Relaxed structures from a DFT study of S on C's site next to a vacancy of Si in SiC (P63mc); 4H polytype, on the hexagonal site of C and the quasi-cubic site of Si

They can include metastable forms, forms that only their symmetry keeps from distorting, and reference structures, such as a clean host or a free molecule. Many lattices were held, and may come from another functional. Learned potentials proposed many of the starting structures, and made any amorphous part.

A supercell with the defect (79 C, 1 S and 79 Si atoms, charge -1, net moment 1 μB), relaxed in HSE06:
159
Lattice="-6.1558 10.6622 0 7.6948 -2.6655 -10.0772 -12.3116 -5.3311 0" pbc="T T T"
Si 0.002 -5.329 -10.072
Si 1.546 -2.65 -10.072
Si -3.087 -0.007 -10.06
Si 0.017 0.02 -10.067
Si -4.746 2.58 -10.013
Si -3.046 5.478 -10.008
C -6.156 -5.328 -8.19
C -3.076 -5.328 -8.194
C -7.695 -2.668 -8.184
C -4.618 -2.666 -8.188
C -1.536 -2.66 -8.19
C 1.541 -2.659 -8.184
C 4.617 -2.661 -8.187
C -9.237 -0.001 -8.186
C -6.162 -0.004 -8.186
C -3.085 0.002 -8.181
C 0 0.008 -8.185
C 3.076 0.004 -8.187
C -10.775 2.67 -8.189
C -7.7 2.662 -8.19
C -4.634 2.658 -8.164
C 1.533 2.669 -8.189
C -6.153 5.334 -8.19
C -3.075 5.346 -8.162
C -0.002 5.331 -8.189
C -1.555 2.665 -8.025
Si -4.619 -6.22 -7.567
Si -6.16 -3.553 -7.562
Si -3.075 -3.55 -7.567
Si 0 -3.547 -7.557
Si -7.704 -0.893 -7.558
Si -4.615 -0.886 -7.559
Si -1.538 -0.874 -7.562
Si 1.53 -0.875 -7.556
Si 4.612 -0.885 -7.563
Si -9.243 1.772 -7.562
Si -0.043 1.81 -7.573
Si 3.06 1.786 -7.564
Si -7.694 4.441 -7.568
Si -4.617 4.443 -7.553
Si -1.527 4.396 -7.558
Si 1.526 4.435 -7.563
Si -0.003 7.095 -7.566
Si -6.169 1.768 -7.542
Si -3.04 1.793 -7.547
Si -3.078 7.122 -7.538
C -7.701 -6.221 -5.666
C -9.231 -3.554 -5.661
C -6.156 -3.556 -5.664
C -3.075 -3.553 -5.675
C -10.776 -0.888 -5.658
C -7.698 -0.89 -5.659
C -4.621 -0.89 -5.664
C -1.54 -0.88 -5.667
C 1.537 -0.89 -5.659
C -12.316 1.78 -5.668
C -9.238 1.777 -5.666
C -6.163 1.77 -5.657
C -10.772 4.443 -5.675
C -7.685 4.436 -5.683
C -4.611 4.439 -5.665
C -6.157 7.108 -5.666
C -3.084 7.114 -5.651
C -3.107 1.763 -5.638
C 0.02 1.766 -5.647
C -1.54 4.47 -5.642
Si -6.161 -5.337 -5.064
Si -4.612 -2.66 -5.062
Si -10.78 2.664 -5.051
Si -1.539 2.667 -5.079
Si -9.217 5.326 -5.07
Si -7.697 -2.667 -5.042
Si -1.538 -2.654 -5.044
Si -9.241 -0.001 -5.04
Si -6.157 -0.003 -5.037
Si -3.08 0.005 -5.034
Si 0.003 0.009 -5.035
Si 3.073 0.002 -5.042
Si -7.694 2.663 -5.047
Si -4.617 2.66 -5.029
Si 1.536 2.663 -5.038
Si -6.148 5.327 -5.042
Si -3.071 5.333 -5.03
Si -0.005 5.335 -5.036
Si -4.623 7.999 -5.031
Si -1.54 7.995 -5.04
C -4.611 -2.661 -3.164
C -10.78 2.664 -3.167
C -7.685 2.663 -3.168
C -1.538 2.666 -3.161
C -12.318 5.322 -3.164
C -9.208 5.323 -3.194
C -6.15 5.32 -3.172
C -7.7 8.005 -3.169
C -9.233 -5.334 -3.149
C -10.766 -2.662 -3.143
C -7.69 -2.667 -3.144
C -12.307 0.003 -3.144
C -9.23 0.003 -3.147
C -6.151 -0.004 -3.147
C -3.077 -0.003 -3.143
C 0.001 -0.004 -3.143
C -13.855 2.663 -3.149
C -4.62 2.666 -3.142
C -3.083 5.332 -3.142
C -4.624 7.993 -3.143
Si -10.75 6.205 -2.692
Si -10.776 -4.441 -2.521
Si -7.698 -4.444 -2.525
Si -12.313 -1.778 -2.526
Si -9.232 -1.772 -2.518
Si -6.15 -1.778 -2.524
Si -3.062 -1.775 -2.523
Si -13.852 0.881 -2.519
Si -10.771 0.891 -2.517
Si -7.69 0.895 -2.519
Si -4.611 0.893 -2.518
Si -1.534 0.895 -2.525
Si -15.398 3.548 -2.519
Si -12.313 3.541 -2.527
Si -9.226 3.548 -2.548
Si -6.156 3.562 -2.519
Si -3.074 3.553 -2.523
Si -7.663 6.232 -2.487
Si -4.627 6.212 -2.503
Si -6.164 8.881 -2.505
C -9.237 3.336 -0.713
C -7.552 6.304 -0.706
C -10.77 -4.43 -0.624
C -12.308 -1.779 -0.625
C -9.222 -1.771 -0.622
C -6.146 -1.78 -0.623
C -13.843 0.877 -0.622
C -10.777 0.878 -0.62
C -7.68 0.884 -0.622
C -4.61 0.894 -0.621
C -1.53 0.901 -0.625
C -12.333 3.531 -0.625
C -15.394 3.551 -0.622
C -6.149 3.561 -0.626
C -3.072 3.553 -0.623
C -13.863 6.218 -0.624
C -4.589 6.209 -0.612
C -9.214 8.91 -0.624
C -6.148 8.917 -0.613
S -10.525 6.059 -0.526
Si -12.308 -5.325 -0.003
Si -10.768 -2.66 -0.006
Si -12.311 -0.007 -0.002
Si -9.226 0.009 -0.001
Si -3.063 0.02 -0.002
Si -13.872 2.641 0.001
Si -4.621 2.677 -0.004
Si -1.538 2.669 -0.005
Si -15.412 5.323 -0.001
Si -3.076 5.327 -0.001
Si -6.199 5.36 -0.018
Si -7.676 7.948 -0.015
Si -4.632 7.986 -0.005
